The (110) surface of VNiGe (Pnma) (7.7 Å film) was studied in DFT (r2SCAN), where its average distance from each atom to its closest neighbor equals 2.336 angstrom, its extent of the slab's atomic coordinates along the surface normal equals 6.913 angstrom and its shortest interatomic distance d$_{min}$ equals 2.251 angstrom. Within r²SCAN+SOC, the point defect $\mathrm{Br_{P}}$ in GeLa$_4$PTe$_2$ (No. 10) (1 in 4) (remark: doubtful: it includes the strain energy of another functional's geometry) is found to have a substitution energy of 0.22 eV. C$_2$V$_3$ (No. 127) was studied in hybrid DFT (HSE06), where its formation energy equals -0.52 eV atom⁻¹. The (11-20) surface of CsLuTe2 (P63/mmc) (6.6 Å film) was studied in hybrid DFT (HSE06), where its computed direct gap E$_g$,dir equals 1.952 eV. Within hybrid DFT (HSE06), HgMg$_2$Te$_4$Zn (11$\bar{2}$0) (No. 156) (9.0 Å film) is found to have an ionization potential of 5.94 eV. Within DFT (r2SCAN), O$_4$TiV (No. 26) is found to have a maximum spin magnetic moment on a single atom of 0.800 Bohr magnetons. Br$_4$InK$_3$ (100) (No. 139) (9.8 Å film) was studied in DFT-PBEsol, where its surface energy σ equals 0.11 J/m². Within DFT-PBEsol, AsSc$_3$Te$_3$ (No. 11) is found to have a DOS near E$_F$ (about ±0.4 eV) of 0.256 states/eV per atom, a G$_{Hill}$ of 30.28 GPa, a VRH-averaged elastic modulus E of 75.47 GPa, a Poisson's ratio (Voigt–Reuss–Hill average) of 0.246, a longitudinal sound velocity v$_l$ (polycrystalline) of 4.040 km/s and an aggregate shear-wave velocity V$_S$ of 2.345 km/s.